With GW (G0W0 from PBE), we obtain for ordered Sc0.5Ga0.5N (P3m1, #156) (in the ScAlN2 lattice) a theoretical band gap of 3.27 eV.